Calculated properties

According to rev-vdW-DF2, Au substituting for Cd (site 2 of 2) in Cd2MgZnTe4 [I-4] (1 in 8) (remark: doubtful) has a net spin moment of the cell of 0.178 μB and a largest spin moment on one atom of 0.028 μB.
At the PBE+D3(BJ) level, a neutral Si vacancy (site 5 of 5) in SnSi5C6 [P3m1] (36-atom cell) (remark: doubtful: the moment doesn't fit the electron count, so bands are partly filled on this k-mesh) shows a net spin moment of the cell of 1.309 μB and a largest spin moment on one atom of 0.276 μB.
According to GGA-PBEsol, a neutral germanium vacancy defect in tetragonal TiGeO₄ [I4₁/a, no. 88] (24-atom simulation cell) has a net spin moment of the cell of 3.999 μB and a largest spin moment on one atom of 0.579 μB.
According to r²SCAN, Ti substituting for Ga (site 1 of 4) in InGa4AlP6 [P3m1] (1 in 12) has a net spin moment of the cell of 1 μB and a largest spin moment on one atom of 0.747 μB.
According to GGA-PBEsol, a neutral germanium vacancy defect in rhombohedral Ge₃Si₃N₈ [R3, no. 146] (28-atom simulation cell) has a net spin moment of the cell of 4 μB.
At the DFT-LDA level, neutral antisite tungsten on the selenium sublattice in 2H-WSe₂ (+0.5% biaxial strain in the (0001) plane, 24-atom supercell) shows a net spin moment of the cell of 0.064 μB and a largest spin moment on one atom of 0.055 μB.
According to PBE+D3(BJ), Al substituting for Mg (site 2 of 3) in MgSnO2 [Pm] (1 in 6) (remark: doubtful: the moment doesn't fit the electron count, so bands are partly filled on this k-mesh) has a net spin moment of the cell of 0.523 μB and a largest spin moment on one atom of 0.037 μB.
According to PBEsol+D3(BJ), tellurium-site phosphorus (site 3 of 3) in monoclinic BiSb₃Se₃Te₃ [Cm, no. 8] (site fraction 1/9) (remark: doubtful) has a net spin moment of the cell of 0.485 μB and a largest spin moment on one atom of 0.026 μB.
According to DFT-LDA, a neutral oxygen vacancy defect (5-fold site) in monoclinic KLiMnO₂ [C2/m, no. 12] (30-atom simulation cell) (remark: doubtful: the moment doesn't fit the electron count, so bands are partly filled on this k-mesh) has a net spin moment of the cell of 28.16 μB and a largest spin moment on one atom of 4.112 μB.
At the r²SCAN level, a neutral In vacancy (site 2 of 2) in ZnIn2Se4 [I-4] (under -1% of biaxial strain in the (001) plane, 35-atom cell) shows a net spin moment of the cell of 1 μB and a largest spin moment on one atom of 0.136 μB.
At the DFT-LDA level, C substituting for N (site 3 of 4) in α-Si3N4 [P31c] (1 in 16) shows a net spin moment of the cell of 1 μB and a largest spin moment on one atom of 0.533 μB.
At the DFT-LDA level, sulfur-site iodine in orthorhombic AlPS₄ [I222, no. 23] (dopant: I, 25%) (remark: doubtful) shows a net spin moment of the cell of 0.001 μB and a largest spin moment on one atom of 0.000 μB.
According to GGA-PBE, a neutral barium vacancy defect in cubic Ba₂TiPbO₆ [Fm3̄m, no. 225] (30-atom simulation cell) has a net spin moment of the cell of 1.927 μB and a largest spin moment on one atom of 0.159 μB.
According to GGA-PBE, a neutral Nb vacancy in FeNbO4 [Cmmm] (36-atom cell) (remark: doubtful) has a net spin moment of the cell of 0.001 μB and a largest spin moment on one atom of 3.841 μB.
At the DFT-LDA level, Ga substituting for Ge in Ge3N4 [I-43d] (1 in 12) shows a net spin moment of the cell of 1 μB and a largest spin moment on one atom of 0.103 μB.
According to GGA-PBEsol, cobalt-site platinum in B2 CoSi (dopant: Pt, 25%) has a net spin moment of the cell of 0.871 μB and a largest spin moment on one atom of 0.281 μB.